SevenNet-l3i5 (machine-learned potential) run on CsAgO2 (C2/c) finished: formation energy = -0.66 eV per atom
SevenNet-l3i5 (machine-learned potential) run on PdC2 (Pa-3) finished: formation energy = 0.95 eV per atom
HSE06 run on Ag2Al (P-62m) finished: formation energy = -0.08 eV per atom
HSE06 run on Sn4AsI2Br3 (C2/m) finished: formation energy = -0.53 eV per atom
PBEsol run on BaMgPt2In (I-4m2) finished: formation energy = -0.71 eV per atom
MACE-MPA-0+D3(BJ) (machine-learned potential) run on La4C4S3O (Cm) finished: formation energy = -1.33 eV per atom
PBEsol run on La2AlGe (Amm2) finished: formation energy = -0.65 eV per atom
mBEEF run on Mg3ZnSTe3 (R3m) finished: formation energy = -0.99 eV per atom
HSE06 run on RbTlCu2I4 (I222) finished: formation energy = -0.79 eV per atom
r2SCAN+D4 run on SrAgAsO4 (Cmcm) finished: formation energy = -1.84 eV per atom
HSE06 run on Hf2GaC (R-3m) (remark: doubtful: it includes the strain energy of another functional's geometry) finished: formation energy = -0.84 eV per atom
AM05 run on YVSe4 (I41/a) finished: formation energy = -0.95 eV per atom
PET-OMat-S (machine-learned potential) run on ZrMo2N3 (P4/nmm) finished: formation energy = -0.76 eV per atom
r2SCAN run on ZrTaRu (I4mm) finished: formation energy = -0.41 eV per atom
OFR2 run on VMoP2 (Pmc21), 2 + 2 superlattice (remark: doubtful: it includes the strain energy of another functional's geometry) finished: formation energy = -0.77 eV per atom
rVV10 run on AsScSeTe2 (R-3m) finished: formation energy = -0.67 eV per atom
r2SCAN run on W2Ta (Cmmm) finished: formation energy = -0.10 eV per atom
OFR2 run on Sc4ZrO4 (I4/m) (remark: doubtful: it includes the strain energy of another functional's geometry) finished: formation energy = -2.65 eV per atom
r2SCAN run on HfPdCu (I4mm) finished: formation energy = -0.55 eV per atom
HSE06 run on Bi4As2Se3O (Cm) (remark: doubtful: it includes the strain energy of another functional's geometry) finished: formation energy = -0.32 eV per atom
r2SCAN run on BiTaSe4 (I41/a) finished: formation energy = -0.44 eV per atom
PET-OMat-S (machine-learned potential) run on Ti2CoH2 (I4/mmm) finished: formation energy = -0.42 eV per atom
mBEEF run on MgNb2Ru3 (P4/mmm) finished: formation energy = -0.40 eV per atom
LDA run on MgY2B6 (P6/mmm) finished: formation energy = -0.46 eV per atom
r2SCAN run on BiSbTi4O11 (Cm) finished: formation energy = -2.73 eV per atom
MACE-MPA-0 (machine-learned potential) run on Cs2KRuH6 (Fm-3m) finished: formation energy = -0.20 eV per atom
LDA run on Ta2NbIrNi2 (I4mm) finished: formation energy = -0.28 eV per atom
SevenNet-0+D3(BJ) (machine-learned potential) run on Li2H4O2BrI (Pmm2) finished: formation energy = -1.35 eV per atom
optB88-vdW run on BaSr2Ca3Mg6 (C2/m) (remark: doubtful: it includes the strain energy of another functional's geometry) finished: formation energy = -0.08 eV per atom
r2SCAN+D3(BJ) run on ZnLa2VO6 (R-3) finished: formation energy = -3.08 eV per atom
SevenNet-l3i5 (machine-learned potential) run on RbCd2BO3Cl2 (R32) finished: formation energy = -1.70 eV per atom
r2SCAN run on ZrNbMo2Ge2 (P4mm) finished: formation energy = -0.43 eV per atom